Compound & Space group & System & Theory & Remark & Calculated band gap [eV] & measured \\
\hline
RbCrF6 & R-3 & (11-20) surface, 7.5 Å film & PBEsol & - & 0.00 & - \\
vanadium aluminum oxide (VAlO3) & P21/m, no. 11 & (100)-oriented surface, film thickness 4.9 Å & PBEsol+U & not the ground state & 1.25 & - \\
indium gold zirconium telluride (InAuZrTe3) & P21/m, no. 11 & (010)-oriented surface, film thickness 4.1 Å & HSE06 & - & 1.74 & - \\
SrMgSn intermetallic & Pnma, no. 62 & (100)-oriented surface, film thickness 16.2 Å & r²SCAN+rVV10 & - & 0.00 & - \\
GeBi2Se4 & Cm, no. 8 & - & SCAN+rVV10 & - & 0.34 & - \\
arsenic triselenide & P-3m1, no. 164 & - & HSE06+D3 & - & 0.93 & As2Se3 (phase not stated): optical gap 1.78 eV (single crystal, 298 K, photon energy where absorption coefficient is 100 cm-1) \\
Ti5Ru4Ga intermetallic & P4/mmm, no. 123 & (110)-oriented surface, film thickness 6.5 Å & PBEsol & - & 0.00 & - \\
lutetium thallium fluoride (Lu2TlF7) & Cmmm, no. 65 & (100)-oriented surface, film thickness 3.4 Å & HSE06 & - & 6.84 & - \\
MgLaRu intermetallic & P-62m, no. 189 & (10-10)-oriented surface, film thickness 6.3 Å & HSE06 & - & 0.00 & - \\
Fe8Al3 & R-3m & (10-11) surface, 10.3 Å film & PBEsol & - & 0.00 & - \\
CoPTe & P21/c & (010) surface, 8.7 Å film & HSE06 & doubtful: the run may have ended in a false, metastable or unconverged electronic or spin state & 0.00 & - \\
LaBiO2Te & P21/m, no. 11 & - & HSE06 & - & 2.10 & - \\
Ti3Ru intermetallic & Cmcm, no. 63 & (010)-oriented surface, film thickness 13.3 Å & HSE06 & - & 0.00 & - \\
CsRbH2Cl4 & I422, no. 97 & (100)-oriented surface, film thickness 10.7 Å & HSE06 & - & 6.37 & - \\
PdPt2Ni5 & Cmmm & - & r²SCAN & - & 0.00 & - \\
Mo3Al8 intermetallic & C2/m, no. 12 & (100)-oriented surface, film thickness 4.5 Å & HSE06 & - & 0.00 & - \\
Sn2Ge3SeTe4 & R3m, no. 160 & (11-20)-oriented surface, film thickness 6.5 Å & r²SCAN & doubtful: the cell's symmetry or starting geometry may have kept it from a lower structure & 0.77 & - \\
Sc5Ir4In intermetallic & P4/mmm, no. 123 & (110)-oriented surface, film thickness 4.4 Å & HSE06 & - & 0.00 & - \\
calcium magnesium ruthenium oxide (CaMgRu2O6) & P312, no. 149 & - & LDA & not the ground state & 0.00 & - \\
Sr2MnO3F & P4/nmm & (100) surface, 5.7 Å film & HSE06 & not the ground state; doubtful & 1.00 & - \\
AuAg2 intermetallic & Immm, no. 71 & (100)-oriented surface, film thickness 7.1 Å & WC & - & 0.00 & - \\
platinum zinc aluminum silicide (Pt2Zn4AlSi) & P-6m2, no. 187 & - & r²SCAN & - & 0.00 & - \\
Ni5Al3 intermetallic & Pbam, no. 55 & (100)-oriented surface, film thickness 4.9 Å & HSE06 & - & 0.00 & - \\
PdNiGeSi & Pmc21, no. 26 & (010)-oriented surface, film thickness 5.9 Å & PBEsol & - & 0.00 & - \\